monoclinic ordered Ba0.5Sr0.5LaNSe (Pc, monoclinic) | DFT-r2SCAN | theoretical density: 4.955 g/cm^3 | average nearest-neighbor distance: 2.611 angstrom | lattice parameter a: 6.408 angstrom | b: 10.80 angstrom | c lattice constant: 6.670 angstrom | β (conventional cell): 90.31 deg
monoclinic ordered Sc3Pt2Al0.5Ga0.5 (C2/m, monoclinic) | DFT-r2SCAN | theoretical density: 8.407 g/cm^3 | average nearest-neighbor distance: 2.715 angstrom | lattice parameter a: 5.630 angstrom | b: 14.59 angstrom | c lattice constant: 5.630 angstrom | β (conventional cell): 101.7 deg
Pb8Cd2SeS5Te4 (Cm) | DFT-HSE06 | theoretical density: 7.576 g/cm^3 | average nearest-neighbor distance: 2.920 angstrom | lattice parameter a: 35.62 angstrom | b: 4.257 angstrom | c lattice constant: 7.618 angstrom | β (conventional cell): 92.94 deg
triclinic O8Pb5Sn (P-1, triclinic) | r2SCAN+rVV10 | theoretical density: 8.596 g/cm^3 | average nearest-neighbor distance: 2.133 angstrom | lattice parameter a: 5.181 angstrom | b: 5.803 angstrom | c lattice constant: 8.318 angstrom | average nearest-neighbor distance around Sn (CN = 3): 2.062 angstrom
monoclinic ordered Sc2Te2.5Se0.5 (C2, monoclinic) | DFT-HSE06 | theoretical density: 5.080 g/cm^3 | average nearest-neighbor distance: 2.814 angstrom | lattice parameter a: 12.44 angstrom | b: 7.184 angstrom | c lattice constant: 7.688 angstrom | β (conventional cell): 121.4 deg
monoclinic Bi3Ca4O14Sb (C2/m, monoclinic) | DFT-HSE06 | theoretical density: 6.216 g/cm^3 | average nearest-neighbor distance: 2.094 angstrom | lattice parameter a: 12.93 angstrom | b: 7.550 angstrom | c lattice constant: 7.617 angstrom | β (conventional cell): 125.5 deg
monoclinic HfN8Sc3Ti4 (C2/m, monoclinic) | DFT-r2SCAN | theoretical density: 6.122 g/cm^3 | average nearest-neighbor distance: 2.167 angstrom | lattice parameter a: 10.70 angstrom | b: 6.178 angstrom | c lattice constant: 6.192 angstrom | β (conventional cell): 125.2 deg
orthorhombic ordered Fe3Al0.25Ga0.75 (Imm2, orthorhombic) | DFT-PBEsol | theoretical density: 8.126 g/cm^3 | average nearest-neighbor distance: 2.470 angstrom | lattice parameter a: 5.098 angstrom | b: 8.231 angstrom | c lattice constant: 8.827 angstrom | average nearest-neighbor distance around Ga (CN = 12): 2.557 angstrom
monoclinic ordered Hf2.5Zr1.5PtCu (Cm, monoclinic) | DFT-r2SCAN | theoretical density: 12.13 g/cm^3 | average nearest-neighbor distance: 2.837 angstrom | lattice parameter a: 9.115 angstrom | b: 9.125 angstrom | c lattice constant: 5.994 angstrom | β (conventional cell): 112.4 deg
Ba2HfZrSn4O14 (C2) | DFT-HSE06 | theoretical density: 5.774 g/cm^3 | average nearest-neighbor distance: 2.005 angstrom | lattice parameter a: 11.91 angstrom | b: 9.139 angstrom | c lattice constant: 7.599 angstrom | β (conventional cell): 120.2 deg
Ag6Au2Al (Immm) | DFT-r2SCAN | theoretical density: 11.57 g/cm^3 | average nearest-neighbor distance: 2.782 angstrom | lattice parameter a: 4.189 angstrom | b: 8.484 angstrom | c lattice constant: 8.629 angstrom | average nearest-neighbor distance around Ag (CN = 12): 2.890 angstrom
Zn2Hg3Se2Te3 (Cm) | DFT-r2SCAN | theoretical density: 7.042 g/cm^3 | average nearest-neighbor distance: 2.610 angstrom | lattice parameter a: 22.85 angstrom | b: 4.380 angstrom | c lattice constant: 6.231 angstrom | β (conventional cell): 105.7 deg
SrMo4W2S8 (P-1) | DFT-r2SCAN | theoretical density: 6.251 g/cm^3
rhombohedral Co4CrFe3Mn3Si5 (R3m, rhombohedral) | DFT-r2SCAN (remark: doubtful) | theoretical density: 7.246 g/cm^3 | average nearest-neighbor distance: 2.360 angstrom | lattice parameter a: 7.880 angstrom | c lattice constant: 9.721 angstrom | average nearest-neighbor distance around Cr (CN = 14): 2.605 angstrom | average nearest-neighbor distance around Co (CN = 14): 2.580 angstrom
orthorhombic Mo3Se8Ta (Pmm2, orthorhombic) | r2SCAN+D3(BJ) | theoretical density: 7.318 g/cm^3 | average nearest-neighbor distance: 2.538 angstrom | lattice parameter a: 3.344 angstrom | b: 12.89 angstrom | c lattice constant: 5.796 angstrom | average nearest-neighbor distance around Mo (CN = 6): 2.536 angstrom
orthorhombic Au4LiPd2 (Immm, orthorhombic) | DFT-r2SCAN | theoretical density: 14.82 g/cm^3 | average nearest-neighbor distance: 2.799 angstrom | lattice parameter a: 2.819 angstrom | b: 3.998 angstrom | c lattice constant: 20.03 angstrom | average nearest-neighbor distance around Li (CN = 12): 2.811 angstrom
monoclinic Al2As5Ga8N4P (Pm, monoclinic) | DFT-r2SCAN | theoretical density: 5.036 g/cm^3 | average nearest-neighbor distance: 2.133 angstrom | lattice parameter a: 6.380 angstrom | b: 3.676 angstrom | c lattice constant: 15.24 angstrom | β (conventional cell): 98.04 deg
Cs3RbLi2Sb2 (Pm) | DFT-r2SCAN | theoretical density: 3.584 g/cm^3 | average nearest-neighbor distance: 3.273 angstrom | lattice parameter a: 7.113 angstrom | b: 6.688 angstrom | c lattice constant: 7.487 angstrom | β (conventional cell): 105.2 deg
CaSrZnBi2 (Cmc21) | DFT-HSE06 | theoretical density: 6.223 g/cm^3 | average nearest-neighbor distance: 3.020 angstrom | lattice parameter a: 4.703 angstrom | b: 17.10 angstrom | c lattice constant: 8.108 angstrom | average nearest-neighbor distance around Ca (CN = 5): 3.269 angstrom
Mg4Sn3GeN8 (P1) | DFT-HSE06 | theoretical density: 4.992 g/cm^3 | average nearest-neighbor distance: 1.999 angstrom | lattice parameter a: 5.379 angstrom | b: 5.799 angstrom | c lattice constant: 6.804 angstrom | average nearest-neighbor distance around Ge (CN = 4): 1.876 angstrom
tetragonal Nb4RuTa4 (I4/mmm, tetragonal) | DFT-r2SCAN | theoretical density: 12.63 g/cm^3 | average nearest-neighbor distance: 2.807 angstrom | lattice parameter a: 9.795 angstrom | c lattice constant: 3.278 angstrom | average nearest-neighbor distance around Ta (CN = 8): 2.836 angstrom | average nearest-neighbor distance around Nb (CN = 8): 2.836 angstrom
monoclinic C5Mo3NTa3 (P2, monoclinic) | DFT-r2SCAN | theoretical density: 11.59 g/cm^3 | average nearest-neighbor distance: 2.203 angstrom | lattice parameter a: 4.113 angstrom | b: 5.116 angstrom | c lattice constant: 6.416 angstrom | β (conventional cell): 106.2 deg
monoclinic Lu4Sc2SiZn5 (Cm, monoclinic) | DFT-r2SCAN | theoretical density: 7.991 g/cm^3 | average nearest-neighbor distance: 2.895 angstrom | lattice parameter a: 14.52 angstrom | b: 4.814 angstrom | c lattice constant: 6.808 angstrom | β (conventional cell): 90.06 deg
triclinic Ag2BaSSe3V (P1, triclinic) | DFT-PBEsol | theoretical density: 5.717 g/cm^3 | average nearest-neighbor distance: 2.459 angstrom | lattice parameter a: 6.303 angstrom | b: 6.370 angstrom | c lattice constant: 6.373 angstrom | average nearest-neighbor distance around S (CN = 3): 2.528 angstrom
rhombohedral In2MnMoO6 (R3, rhombohedral) | DFT-r2SCAN | theoretical density: 6.541 g/cm^3 | average nearest-neighbor distance: 2.071 angstrom | lattice parameter a: 5.420 angstrom | c lattice constant: 14.27 angstrom | average nearest-neighbor distance around In (CN = 6): 2.203 angstrom
Sr2LaTaO6 (C2/m) | DFT-HSE06 | theoretical density: 6.484 g/cm^3 | average nearest-neighbor distance: 2.138 angstrom | lattice parameter a: 10.20 angstrom | b: 5.975 angstrom | c lattice constant: 6.000 angstrom | β (conventional cell): 124.1 deg
orthorhombic CdIn7Sn (Fmm2, orthorhombic) | DFT-PBEsol | theoretical density: 7.654 g/cm^3 | average nearest-neighbor distance: 3.159 angstrom | lattice parameter a: 4.425 angstrom | b: 13.63 angstrom | c lattice constant: 14.88 angstrom | average nearest-neighbor distance around In (CN = 12): 3.290 angstrom
Ta4SeS7 (Pm) | r2SCAN+D3(BJ) | theoretical density: 7.234 g/cm^3 | average nearest-neighbor distance: 2.470 angstrom | lattice parameter a: 5.823 angstrom | b: 3.361 angstrom | c lattice constant: 12.20 angstrom | β (conventional cell): 99.08 deg
monoclinic S4Sc5SeSi (C2/m, monoclinic) | DFT-r2SCAN | theoretical density: 3.425 g/cm^3 | average nearest-neighbor distance: 2.622 angstrom | lattice parameter a: 11.91 angstrom | b: 5.255 angstrom | c lattice constant: 7.517 angstrom | β (conventional cell): 108.5 deg
cubic Al3Au4Ti4Tl (P-43m, cubic) | DFT-HSE06 | theoretical density: 9.150 g/cm^3 | average nearest-neighbor distance: 2.619 angstrom | lattice parameter a: 6.123 angstrom | average nearest-neighbor distance around Al (CN = 4): 2.620 angstrom | average nearest-neighbor distance around Tl (CN = 4): 2.750 angstrom
Co6SiGe3 (Cm) | DFT-r2SCAN | theoretical density: 8.174 g/cm^3 | average nearest-neighbor distance: 2.294 angstrom | lattice parameter a: 11.67 angstrom | b: 3.824 angstrom | c lattice constant: 6.629 angstrom | β (conventional cell): 124.6 deg
MgCdZn2Se3S (Cm) | DFT-PBEsol | theoretical density: 4.660 g/cm^3 | average nearest-neighbor distance: 2.426 angstrom | lattice parameter a: 26.76 angstrom | b: 4.071 angstrom | c lattice constant: 7.047 angstrom | β (conventional cell): 95.04 deg